Computed values

HSE06 gives ordered Mg₀.₂₅Zn₀.₂₅Cd₀.₅Te₀.₇₅Se₀.₂₅ [Cm, monoclinic] (remark: doubtful: it includes the strain energy of another functional's geometry) a ΔE_mix vs. Cm MgZnCd₂Te₄ and Cm MgZnCd₂Se₄ of 12.13 meV per atom.